Computed values

1. amorphous In-Zn oxide (In:Zn = 1:3), O atom (bonded to 3 Zn; 3.50 Å from the defect) at an O vacancy holding one H (charge -1; as H on metal; the missing O was bonded to 4 Zn; nearest metals Zn at 1.3 Å, Zn at 1.7 Å, Zn at 1.7 Å, Zn at 2.8 Å and In at 3.3 Å): LAK on r2SCAN geometries (remark: such values missed their lab check; a learned potential made the glass; it may ionize in a larger cell; metals trap two of the electrons, and in HSE06 such forms are almost never as stable as charge +1; includes a lasting rearrangement of the glass) ¹⁷O QCC (C_Q) 4.05 MHz
2. amorphous Ga-Zn oxide (Ga:Zn = 5:1), O atom (bonded to 2 Ga and 1 Zn; 3.45 Å from the defect) at an O vacancy (charge +2; the missing O was bonded to 2 Ga and 1 Zn; nearest metals Ga at 2.0 Å, Zn at 2.4 Å, Ga at 2.9 Å, Ga at 3.0 Å and Ga at 3.1 Å): HSE06 on r2SCAN geometries (remark: such values missed their lab check; a learned potential made the glass; includes a lasting rearrangement of the glass) ¹⁷O QCC (C_Q) 5.25 MHz
3. amorphous InGaZnO4 (cooled at 270 K/ps), O atom (bonded to 2 In, 1 Ga and 1 Zn; 2.74 Å from the defect) at an O vacancy (charge 0; the missing O was bonded to 2 In and 1 Ga; nearest metals In at 1.0 Å, In at 2.2 Å, Ga at 2.9 Å, Ga at 3.4 Å and Zn at 3.7 Å): HSE06 on r2SCAN geometries (remark: such values missed their lab check; a learned potential made the glass; the structure isn't a minimum in HSE06) ¹⁷O QCC (C_Q) 3.10 MHz
4. amorphous In$_2$O$_3$, O atom (bonded to 4 In; 3.94 Å from the defect) at an O vacancy (charge 0; the missing O was bonded to 4 In; nearest metals In at 1.6 Å, In at 1.8 Å, In at 2.4 Å, In at 2.5 Å and In at 3.7 Å): HSE06 on r2SCAN geometries (remark: such values missed their lab check; a learned potential made the glass; the sign means little, as η is near 1) ¹⁷O QCC (C_Q) 1.62 MHz
5. amorphous indium gallium zinc oxide with an atomic ratio of In:Ga:Zn = 2:2:1, O atom (bonded to 2 In, 1 Ga and 1 Zn at 1.94 to 2.23 Å), pristine structure from quench run 2: LAK on r2SCAN geometries (remark: such values missed their lab check; a learned potential made the glass) ¹⁷O QCC (C_Q) -1.66 MHz
6. amorphous indium gallium zinc oxide with an atomic ratio of In:Ga:Zn = 5:1:3, O atom (bonded to 3 In and 1 Ga; 3.71 Å from the defect) at interstitial H (charge -1; as a hydroxyl; nearest metals Ga at 2.4 Å, Ga at 2.6 Å, Zn at 2.6 Å, In at 2.7 Å and In at 2.8 Å): DFT-r2SCAN (remark: such values missed their lab check; a learned potential made the glass; it may ionize in a larger cell; metals trap two of the electrons, and in HSE06 such forms are almost never as stable as charge +1; includes a lasting rearrangement of the glass) ¹⁷O QCC (C_Q) 2.34 MHz, quadrupolar asymmetry 0.86
7. amorphous indium gallium zinc oxide with an atomic ratio of In:Ga:Zn = 4:2:3, O atom (bonded to 3 In; 2.90 Å from the defect) at an O vacancy (charge +2; the missing O was bonded to 1 In, 1 Ga and 1 Zn; nearest metals Zn at 2.2 Å, In at 2.2 Å, Ga at 2.3 Å, Zn at 3.3 Å and In at 3.4 Å): HSE06 on r2SCAN geometries (remark: such values missed their lab check; a learned potential made the glass; the sign means little, as η is near 1) ¹⁷O QCC (C_Q) 5.31 MHz
8. amorphous InGaO_x (In/Ga = 1/1), O atom (bonded to 2 In and 2 Ga; 3.62 Å from the defect) at interstitial H (charge -1; as a hydroxyl; nearest metals Ga at 2.4 Å, Ga at 2.4 Å, Ga at 2.6 Å, In at 2.9 Å and In at 3.1 Å): LAK on r2SCAN geometries (remark: such values missed their lab check; a learned potential made the glass; it may ionize in a larger cell; metals trap two of the electrons, and in HSE06 such forms are almost never as stable as charge +1; includes a lasting rearrangement of the glass) ¹⁷O QCC (C_Q) 0.78 MHz
9. amorphous In-Ga-Zn oxide (In:Ga:Zn = 3:1:2), O atom (bonded to 1 In, 1 Ga and 2 Zn; 2.76 Å from the defect) at an O vacancy holding one H (charge +1; as H on metal; the missing O was bonded to 2 In and 2 Zn; nearest metals Zn at 1.8 Å, In at 2.1 Å, In at 2.5 Å, Zn at 2.6 Å and In at 3.1 Å): HSE06 on r2SCAN geometries (remark: such values missed their lab check; a learned potential made the glass) ¹⁷O QCC (C_Q) -2.86 MHz
10. amorphous Ga$_2$O$_3$, O atom (bonded to 3 Ga; 2.88 Å from the defect) at an O vacancy (charge 0; the missing O was bonded to 3 Ga; nearest metals Ga at 1.5 Å, Ga at 1.6 Å, Ga at 2.2 Å, Ga at 3.4 Å and Ga at 3.5 Å): HSE06 on r2SCAN geometries (remark: such values missed their lab check; a learned potential made the glass) ¹⁷O QCC (C_Q) 6.11 MHz
11. amorphous indium gallium zinc oxide with an atomic ratio of In:Ga:Zn = 1:1:4, O atom (bonded to 1 In, 1 Ga and 2 Zn; 2.88 Å from the defect) at an O vacancy holding two H (charge +2; as one H on metal and a hydroxyl; the missing O was bonded to 1 Ga and 2 Zn; nearest metals Ga at 1.8 Å, Zn at 1.9 Å, Zn at 2.9 Å, Ga at 3.3 Å and Zn at 3.4 Å): DFT-r2SCAN (remark: such values missed their lab check; a learned potential made the glass) ¹⁷O QCC (C_Q) 2.00 MHz, quadrupolar asymmetry 0.65
12. amorphous In-Ga-Zn oxide (In:Ga:Zn = 1:3:2), O atom (bonded to 2 Ga and 1 Zn; 3.62 Å from the defect) (the lower in coupling of 2 such) at interstitial H (charge -1; as a hydroxyl; nearest metals Ga at 2.4 Å, Zn at 2.6 Å, In at 2.9 Å, Zn at 3.0 Å and Zn at 3.0 Å): LAK on r2SCAN geometries (remark: such values missed their lab check; a learned potential made the glass; metals trap two of the electrons, and in HSE06 such forms are almost never as stable as charge +1; includes a lasting rearrangement of the glass) ¹⁷O QCC (C_Q) 4.26 MHz
13. amorphous In-Ga oxide (In:Ga = 2:1), O atom (bonded to 2 In and 2 Ga at 1.87 to 2.62 Å), defect-free, quenched sample 2: LAK on r2SCAN geometries (remark: such values missed their lab check; a learned potential made the glass) ¹⁷O QCC (C_Q) -3.10 MHz
14. amorphous InZnO_x (In/Zn = 1/1), O atom (bonded to 2 In and 2 Zn at 1.97 to 2.16 Å), pristine structure from quench run 3: DFT-r2SCAN (remark: such values missed their lab check; a learned potential made the glass) ¹⁷O QCC (C_Q) -3.28 MHz, quadrupolar asymmetry 0.75
15. amorphous InGaO_x (In/Ga = 1/5), O atom (bonded to 3 Ga at 1.85 to 1.98 Å) (the higher in coupling of 2 such), pristine structure from quench run 1: LAK on r2SCAN geometries (remark: such values missed their lab check; a learned potential made the glass) ¹⁷O QCC (C_Q) 5.57 MHz
16. amorphous indium gallium zinc oxide with an atomic ratio of In:Ga:Zn = 5:1:6, O atom (bonded to 4 In; 3.41 Å from the defect) at an O vacancy (charge 0; the missing O was bonded to 3 In and 1 Zn; nearest metals In at 1.5 Å, Zn at 1.8 Å, In at 2.3 Å, In at 2.9 Å and Zn at 3.3 Å): LAK on r2SCAN geometries (remark: such values missed their lab check; a learned potential made the glass) ¹⁷O QCC (C_Q) -1.49 MHz
17. amorphous indium gallium zinc oxide with an atomic ratio of In:Ga:Zn = 1:3:6, O atom (bonded to 1 Ga and 2 Zn; 3.10 Å from the defect) at interstitial H (charge -1; as H on metal; nearest metals Ga at 1.6 Å, Zn at 1.9 Å, Zn at 2.6 Å, Ga at 2.7 Å and Ga at 3.1 Å): LAK on r2SCAN geometries (remark: such values missed their lab check; a learned potential made the glass; usually not the lowest form at this charge) ¹⁷O QCC (C_Q) 3.95 MHz
18. amorphous indium gallium zinc oxide with an atomic ratio of In:Ga:Zn = 3:1:1, O atom (bonded to 2 Ga and 1 Zn; to 1 In, 2 Ga and 1 Zn without the defect; 3.78 Å from the defect) at interstitial H (charge +1; as a hydroxyl; nearest metals In at 2.6 Å, In at 2.7 Å, In at 2.8 Å, Ga at 2.8 Å and In at 3.0 Å): HSE06 on r2SCAN geometries (remark: such values missed their lab check; a learned potential made the glass) ¹⁷O QCC (C_Q) 5.01 MHz
19. amorphous indium gallium zinc oxide with an atomic ratio of In:Ga:Zn = 1:1:2, O atom (bonded to 1 Ga and 3 Zn; 3.32 Å from the defect) at an O vacancy (charge +2; the missing O was bonded to 2 In and 2 Zn; nearest metals Zn at 1.7 Å, In at 2.6 Å, Ga at 3.0 Å, Zn at 3.1 Å and Zn at 3.2 Å): HSE06 on r2SCAN geometries (remark: such values missed their lab check; a learned potential made the glass; includes a lasting rearrangement of the glass) ¹⁷O QCC (C_Q) 3.26 MHz
20. amorphous indium gallium zinc oxide with an atomic ratio of In:Ga:Zn = 10:1:1, O atom (bonded to 3 In; to 4 In without the defect; 1.43 Å from the defect) at interstitial H (charge +1; as a hydroxyl; nearest metals In at 2.5 Å, In at 2.6 Å, In at 2.8 Å, In at 2.9 Å and In at 2.9 Å): DFT-r2SCAN (remark: such values missed their lab check; a learned potential made the glass; the structure isn't a minimum in HSE06; includes a lasting rearrangement of the glass) ¹⁷O QCC (C_Q) -2.20 MHz, quadrupolar asymmetry 0.64
21. amorphous In-Ga-Zn oxide (In:Ga:Zn = 3:2:1), O atom (bonded to 1 In, 2 Ga and 1 Zn; to 2 Ga and 1 Zn without the defect; 2.78 Å from the defect) at interstitial H (charge -1; as a hydroxyl; nearest metals Ga at 2.4 Å, Zn at 2.6 Å, In at 2.7 Å, Ga at 2.8 Å and In at 2.9 Å): HSE06 on r2SCAN geometries (remark: such values missed their lab check; a learned potential made the glass; it may ionize in a larger cell; metals trap two of the electrons, and in HSE06 such forms are almost never as stable as charge +1; the sign means little, as η is near 1) ¹⁷O QCC (C_Q) 2.96 MHz
22. amorphous InGaO_x (In/Ga = 3/1), O atom (bonded to 2 In and 1 Ga; to 2 In and 2 Ga without the defect; 2.07 Å from the defect) at an O vacancy (charge +2; the missing O was bonded to 3 In and 1 Ga; nearest metals In at 2.2 Å, Ga at 2.3 Å, In at 2.3 Å, In at 2.8 Å and Ga at 3.1 Å): LAK on r2SCAN geometries (remark: such values missed their lab check; a learned potential made the glass) ¹⁷O QCC (C_Q) 5.92 MHz
23. amorphous Ga-Zn oxide (Ga:Zn = 1:5), O atom (bonded to 4 Zn; 3.03 Å from the defect) at an O vacancy (charge +2; the missing O was bonded to 4 Zn; nearest metals Zn at 2.4 Å, Zn at 2.5 Å, Zn at 2.5 Å, Zn at 2.7 Å and Zn at 3.6 Å): HSE06 on r2SCAN geometries (remark: such values missed their lab check; a learned potential made the glass) ¹⁷O QCC (C_Q) 3.12 MHz
24. amorphous InGaO_x (In/Ga = 1/2), O atom (neighbours Ga at 1.86 Å (which has 5 O), In at 2.04 Å (5 O), In at 2.14 Å (6 O); H at 2.26 Å; 2.26 Å from the defect) at interstitial H (charge -1; as H on metal; nearest metals Ga at 1.5 Å, Ga at 2.1 Å, In at 2.8 Å, Ga at 2.8 Å and In at 2.9 Å): DFT-r2SCAN (remark: such values missed their lab check; a learned potential made the glass; usually not the lowest form at this charge) ¹⁷O QCC (C_Q) 5.92 MHz, quadrupolar asymmetry 0.49